Simulation summary

Q: What does TASK give for interstitial H near the interface of Al2O3 on cation-terminated In0.5Ga0.5As(001) (0.1 Å into the amorphous Al2O3 from interface 1, the upper cation-terminated (001) face of In0.5Ga0.5As against Al2O3, bonded to 1 O at charge +1, bonded to 1 O at charge -1) (remark: one site in one model; one charge is only metastable; the H stays a proton, with its electrons on the stack's own atoms; the same calculation in HSE06 missed its lab check)?
A: The transition level above valence band of In0.5Ga0.5As (0/-1) is 0.84 eV.